First-principles data

Compound & System & Theory & Remark & Result \\
\hline
interstitial H near the interface of Al2O3 on GaN(0001) & 1.3 Å into the GaN from interface 1, the Ga face, (0001), of GaN against Al2O3, bonded to 1 N at charge +1, bonded to 1 Ga at charge -1, Fermi level at the VBM of GaN, against H2 molecules & HSE06 & one site in one model; the H stays a proton, with its electrons on the stack's own atoms; not checked against measurements & formation energy, charge state 0 2.16 eV \\
CH2C(C)C adsorbed on Ni(111) & - & rev-vdW-DF2 & this method missed its lab check & ΔE_form (ref. CH4(g) and H2(g)) 5.79 eV \\
amorphous indium zinc oxide (In:Zn = 5:1 in atomic ratio) with interstitial fluorine & site of a threefold-coordinated fluoride anion at charge -1, F–In distances of 2.18, 2.21 and 2.23 Å, Fermi energy at the conduction band edge, with respect to ½F2 & HISS & a learned potential made the glass; not checked against measurements; one site in one model & formation energy of the defect in the -1 charge state -3.80 eV \\
CH3CH(CH3)NCHCH adsorbed on Ni/Si-terminated NiSi(111) & - & rev-vdW-DF2 & this method missed its lab check & reaction energy to form it from the gases CH4, NH3 and H2 2.86 eV \\
BO* on Si-terminated C54-TiSi2(111) & - & rev-vdW-DF2 & this method missed its lab check & reaction energy to form it from the gases BH3, H2O and H2 -1.48 eV \\
PO on Si-terminated NiSi2(111) & - & optB88-vdW//rev-vdW-DF2 & the same calculation in rev-vdW-DF2 missed its lab check & reaction energy to form it from the gases H2O, PH3 and H2 -1.16 eV \\
Al(CH3CH(CH2)CH3)(iPr-amd) adsorbed on Al-terminated θ-CuAl2(001) & iPr-amd: N,N'-diisopropylacetamidinate & optB88-vdW//rev-vdW-DF2 & the same calculation in rev-vdW-DF2 missed its lab check & E_f (vs. Al(s), CH4(g), NH3(g), H2(g)) 6.28 eV \\
adsorbed Ti(NH3)I3 on N/Ti-terminated TiN(100) & - & rev-vdW-DF2 & this method missed its lab check & E_f (vs. Ti(s), HI(g), NH3(g), H2(g)) -7.05 eV \\